C-doped hBN (dopants on B sites (-1,0), (0,0) and N sites (-1,-1), (1,1)) at a lattice strain of (+2, 0)%; HSE06; photon energy of the ZPL: 1.962 eV; Huang-Rhys coupling constant S: 3.41; permanent dipole difference of the optical transition: 15.0 D; triplet excitation energy: 1.35 eV